{"compound": "Cu", "space_group": "Fm-3m, no. 225", "system": "substitutional Hf solute on the Cu site at a coherent (111) twin boundary", "method": "DFT-r2SCAN", "remark": "not checked against measurements", "ΔE_seg (site adjacent to the fault plane, nearest position, negative = segregation favored) [eV]": 0.005, "segregation energy at the lowest-energy site near the fault (negative = bound) [eV]": -0.024}
{"compound": "CdS", "space_group": "P63mc, no. 186", "system": "Te replacing S at the I2 fault, (0001) plane,, charge state 0", "method": "PBEsol on r2SCAN geometries", "remark": "not checked against measurements", "ΔE_seg (site adjacent to the fault plane, nearest position, negative = segregation favored) [eV]": -0.020}
{"compound": "InAs", "space_group": "F-43m, no. 216", "system": "interstitial copper at a (110) antiphase domain boundary, with an in-plane translation away from the ideal structure, q = +1", "method": "DFT-r2SCAN", "remark": "not checked against measurements", "E_seg at the most favorable fault site, negative for attraction to the fault [eV]": -0.057}
{"compound": "SiC", "space_group": "P63mc, no. 186", "system": "Na_i at the (0001) triple Shockley SF (5,3), 4H stacking, Zhdanov indices ordered towards the Si face, total charge +1 e", "method": "r2SCAN (VASP)", "remark": "not checked against measurements; uncertain by about 0.01 eV from the potential step across the fault", "energy of segregation from the guest's lower-energy side of the polar fault to its preferred site within or next to the fault (negative when bound) [eV]": 0.190}
{"compound": "Ru", "space_group": "P63/mmc", "system": "P on Ru's site at the I2 stacking fault on (0001)", "method": "RPBE on r2SCAN geometries", "remark": "not checked against measurements", "ΔE_seg (site adjacent to the fault plane, nearest position, negative = segregation favored) [eV]": -0.380}
{"compound": "Al", "space_group": "Fm-3m, no. 225", "system": "Co_Al at the ISF on the (111) plane", "method": "PBEsol on r2SCAN geometries", "remark": "not checked against measurements; the reference site may not be converged", "ΔE_seg (site adjacent to the fault plane, nearest position, negative = segregation favored) [eV]": 0.101, "segregation energy at the lowest-energy site near the fault (negative = bound) [eV]": -0.067}
{"compound": "Au", "space_group": "Fm-3m, no. 225", "system": "Pt_Au at the ISF on the (111) plane", "method": "r2SCAN (VASP)", "remark": "not checked against measurements", "ΔE_seg (site adjacent to the fault plane, nearest position, negative = segregation favored) [eV]": 0.059, "segregation energy at the lowest-energy site near the fault (negative = bound) [eV]": 0.005}
{"compound": "Ge", "space_group": "Fd-3m, no. 227", "system": "substitutional In solute on the Ge site at a coherent (111) twin boundary, charge state -1", "method": "HSE06 on r2SCAN geometries (VASP)", "remark": "not checked against measurements", "ΔE_seg (site adjacent to the fault plane, nearest position, negative = segregation favored) [eV]": -0.024}
{"compound": "GaSb", "space_group": "F-43m, no. 216", "system": "substitutional Sn solute on the Ga site at a coherent (111) twin boundary, rotational twin, defect charge q = +1", "method": "HSE06 on r2SCAN geometries", "remark": "not checked against measurements", "dopant segregation energy at the site closest to the fault plane, taken from the side of the polar fault with the lower dopant energy, negative values meaning segregation is favored [eV]": -0.025}
{"compound": "Pt", "space_group": "Fm-3m", "system": "W on Pt's site at the intrinsic stacking fault on (111)", "method": "PBEsol on r2SCAN geometries", "remark": "not checked against measurements", "ΔE_seg (site adjacent to the fault plane, nearest position, negative = segregation favored) [eV]": -0.071}
{"compound": "AlN", "space_group": "P63mc", "system": "Mn on Al's site at the prismatic stacking fault on (11-20), with a shift of 1/2[1-101], charge -1", "method": "PBEsol on r2SCAN geometries", "remark": "not checked against measurements", "ΔE_seg (site adjacent to the fault plane, nearest position, negative = segregation favored) [eV]": -0.291}
{"compound": "BN", "space_group": "F-43m, no. 216", "system": "substitutional Se solute on the N site at a coherent (111) twin boundary, rotational twin, defect charge q = +1", "method": "DFT-r2SCAN", "remark": "not checked against measurements", "dopant segregation energy at the site closest to the fault plane, taken from the side of the polar fault with the lower dopant energy, negative values meaning segregation is favored [eV]": -0.167}
{"compound": "Ag", "space_group": "Fm-3m, no. 225", "system": "S_Ag at the ISF on the (111) plane", "method": "r2SCAN (VASP)", "remark": "not checked against measurements", "ΔE_seg (site adjacent to the fault plane, nearest position, negative = segregation favored) [eV]": -0.057}
{"compound": "TiN", "space_group": "Fm-3m, no. 225", "system": "silicon on a nitrogen site at a coherent twin boundary on (111) passing through the cation plane", "method": "DFT-r2SCAN", "remark": "not checked against measurements", "ΔE_seg (site adjacent to the fault plane, nearest position, negative = segregation favored) [eV]": -0.821, "change in fault energy per 1% of sites, estimated for a dilute random solid solution [mJ/m²]": -23.0}
{"compound": "GaN", "space_group": "P63mc, no. 186", "system": "Ca replacing Ga at the I2 fault, (0001) plane,, charge state -1", "method": "HSE06 on r2SCAN geometries", "remark": "not checked against measurements", "dopant segregation energy at the site closest to the fault plane, taken from the side of the polar fault with the lower dopant energy, negative values meaning segregation is favored [eV]": 0.228, "minimum segregation energy over sites near the planar fault, for the side of the polar fault on which the defect has the lower energy, negative if bound to the fault [eV]": 0.153}
{"compound": "Si-terminated MnP-type RhSi(011) with one Si atom replaced by Br at a depth of 2.6 Å", "system": "axis convention b < a < c", "method": "r2SCAN+rVV10 on rescaled rev-vdW-DF2 geometries", "remark": "the same calculation in rev-vdW-DF2 missed its lab check on pure metals; reference state: a whole plane shifted sideways, so it may depend on the slab's size", "impurity segregation energy, E(this site) − E(same site type 4.2 Å deep) [eV]": 0.71}
{"compound": "Al/Co-terminated (110) face of CoAl with one platinum atom substituted at a top-layer aluminum site", "method": "RPBE on rescaled rev-vdW-DF2 geometries", "remark": "the same calculation in rev-vdW-DF2 missed its lab check on pure metals; reference state: run without spin, though it may be magnetic", "impurity segregation energy, E(this site) − E(same site type 4.1 Å deep) [eV]": -0.78}
{"compound": "Rh", "space_group": "Fm-3m, no. 225", "system": "Se_Rh at the ISF on the (111) plane", "method": "RPBE on r2SCAN geometries", "remark": "not checked against measurements", "ΔE_seg (site adjacent to the fault plane, nearest position, negative = segregation favored) [eV]": -0.135}
{"compound": "substitutional B at the Si site 0.6 Å below the Co/Si-terminated CoSi(100) surface", "method": "r2SCAN+rVV10 on rescaled rev-vdW-DF2 geometries", "remark": "the same calculation in rev-vdW-DF2 missed its lab check on pure metals; the slab may have a lower magnetic state", "impurity segregation energy, E(this site) − E(same site type 4.4 Å deep) [eV]": 0.15}
{"compound": "Mo", "space_group": "Im-3m, no. 229", "system": "Mo-site Ca at the energy barrier top for 1/2[11-1] shear on (112)", "method": "DFT-r2SCAN", "remark": "not checked against measurements; the reference site may not be converged", "ΔE_seg (site adjacent to the fault plane, nearest position, negative = segregation favored) [eV]": -1.024}
{"compound": "ZnO", "space_group": "P63mc", "system": "S on O's site at the I1 stacking fault on (0001), charge 0", "method": "PBEsol on r2SCAN geometries", "remark": "not checked against measurements", "ΔE_seg (site adjacent to the fault plane, nearest position, negative = segregation favored) [eV]": -0.038, "segregation energy at the lowest-energy site near the fault (negative = bound) [eV]": -0.040}
{"compound": "Ir", "space_group": "Fm-3m, no. 225", "system": "Ir-site Re at the energy barrier top for 1/6[11-2] shear on (111)", "method": "PBEsol on r2SCAN geometries", "remark": "not checked against measurements", "ΔE_seg (site adjacent to the fault plane, nearest position, negative = segregation favored) [eV]": 0.102, "segregation energy at the lowest-energy site near the fault (negative = bound) [eV]": -0.125}
{"compound": "GaP", "space_group": "F-43m, no. 216", "system": "substitutional Bi solute on the P site at a coherent (111) twin boundary, rotational twin, defect charge q = 0", "method": "HSE06 on r2SCAN geometries (VASP)", "remark": "not checked against measurements", "ΔE_seg (site adjacent to the fault plane, nearest position, negative = segregation favored) [eV]": -0.039}
{"compound": "Ge replacing one Si atom at a depth of 3.1 Å in Ni-terminated δ-Ni2Si(100)", "system": "axis convention b < a < c", "method": "RPBE on rescaled rev-vdW-DF2 geometries", "remark": "the same calculation in rev-vdW-DF2 missed its lab check on pure metals", "impurity segregation energy, E(this site) − E(same site type 3.5 Å deep) [eV]": 0.00}